1. Bi2S3 (#167), +1.6% uniaxial deformation along [0001]: rev-vdW-DF2 wavenumber of the lowest-lying optical phonon at the Brillouin zone centre (negative if imaginary) 39.65 cm-1